Simulation summary

1. V₄Tl₃O₈ [Pmmn]: PBE+U largest spin moment on one atom 1.860 μB
2. Mg₃ZnO₄ [Cmmm], (001) biaxial strain, ε = -2%: PBEsol energy relative to the unstrained cell 9.237 meV/atom, mean in-plane stress, positive in tension -7.807 GPa
3. LiCuO₂ [P3m1], under +3.6% shear between [112̄0] and [0001]: PBEsol (remark: doubtful: the cell may not be fully relaxed) mean distance to the nearest neighbour 1.927 Å, shortest distance from Cu to its first shell of neighbours 1.936 Å, longest distance from Cu to its first shell of neighbours 2.060 Å
4. CdSn₂CuO₄ [P4mm], at 2 GPa: rev-vdW-DF2 computed band gap 0.00 eV
5. Se [Pm3̄m]: r2SCAN (remark: doubtful: it includes the strain energy of another functional's geometry) energy relative to the P3221 structure 246.3 meV/atom
6. rock-salt NdS, (001) biaxial strain, ε = -2%: PBE density 6.286 g/cm³, mean distance to the nearest neighbour 2.834 Å, shortest distance from S to its first shell of neighbours 2.834 Å, longest distance from S to its first shell of neighbours 2.900 Å, strain normal to the (001) plane 0.289 % [observed: unstrained NdS (cubic, Fm-3m): density 6.24 g/cm³]
7. GaAl4As5 [Cm], on the lattice of GaAl4P5: PBEsol hole mass (harmonic mean over directions) 0.247 m_e
8. ScNbO4 [Cmmm]: PBE energy of formation -3.02 eV per atom
9. Al₃PAs₂ [Imm2]: r2SCAN longitudinal speed of sound in a polycrystal 6.610 km/s, transverse speed of sound in a polycrystal 3.789 km/s, elastic Debye temperature 446.8 K
10. SrPbTi₂O₆ [P4/mmm]: PBE (remark: doubtful) mean electron mass 0.65 electron masses
11. CdZn₃SO₃ [Pm], (001) biaxial strain, ε = +1.5%: PET-OMat-S (machine-learned potential) energy relative to the unstrained cell 1.853 meV/atom, mean in-plane stress, positive in tension 1.356 GPa
12. Al₂SeS [P2₁/m]: LDA volume 22.5 Å³ per atom
13. WMoS₂Se₂ [P3m1], (0001) biaxial strain, ε = +2.4%: PBE+D3(BJ) (remark: doubtful) mean electronic relative permittivity 13.33, long-wavelength refractive index (mean over directions) 3.651
14. NaLaHfPbO₆ [F4̄3m]: r2SCAN (remark: doubtful) mean electron mass 8.15 electron masses
15. ScAlN₂ [P4/mmm], (110) biaxial strain, ε = -0.8%: LDA mean electron mass 0.17 electron masses
16. SiH [P3̄m1], -3% biaxial strain parallel to (0001), zero out-of-plane strain: HSE06@PBE computed smallest direct gap 2.988 eV
17. W₂S₃Se [Pmm2]: PBE+D3(BJ) energy relative to the Pmn21 order 0.810 meV/atom
18. GeSi9 [Cm], at 6 GPa: r2SCAN computed smallest direct gap 1.061 eV
19. BaSc₂Si₂O₈ [P3̄c1]: PBE mean electron mass 0.55 electron masses
20. fcc Ba: PBEsol density of states within about 0.2 eV of the Fermi level 1.670 states/eV per atom, mean Fermi velocity 2.410 10⁵ m/s, Drude plasma energy (mean over directions) 2.420 eV, resistivity times mean free path, ρλ (mean over directions) 25.64 10⁻¹⁶ Ω m²
21. LaNiZn₂ [Cmmm]: MACE-MPA-0 (machine-learned potential) lowest optical phonon at the zone centre (negative if imaginary) 53.67 cm⁻¹
22. Pb₂Sn₂S₃Se [Pm]: rev-vdW-DF2 (remark: doubtful: it includes the strain energy of another functional's geometry) energy of formation -0.58 eV per atom
23. CuAlGeSe₄ [I4̄]: PET-MAD-S 1.6 (machine-learned potential) volume 23.5 Å³ per atom
24. HfZrCl₈ [P2], (001) biaxial strain, ε = +1.5%: optB88-vdW energy relative to the unstrained cell 1.546 meV/atom, mean in-plane stress, positive in tension 0.589 GPa